First-principles data

Calculations on Ba4Li3AgAs4 (Imm2) with PBEsol yield a bulk modulus K of 42 GPa.
With PET-OMat-S (machine-learned potential), we obtain for Tl2BiAsTe4 (P2/m) a bulk modulus K of 28 GPa.
Calculations on Ag2InScO4 (P-3m1) with PBEsol yield a bulk modulus K of 131 GPa.
With PBEsol, we obtain for HfZr2Ti3Nb3Pd3 (Cmm2) a bulk modulus K of 151 GPa.
With rVV10, we obtain for AsSe3S2F (P1) a bulk modulus K of 17 GPa.
Calculations on WRuSi2 (P-6m2) with PBEsol yield a bulk modulus K of 226 GPa.
Calculations on TaWTi2C4 (P3m1) with PET-OMat-S (machine-learned potential) (remark: doubtful: the cell is unstable against strain in DFT) yield a bulk modulus K of 261 GPa.
Calculations on Nb3Mo3PtAl (Pmm2) with PBEsol yield a bulk modulus K of 228 GPa.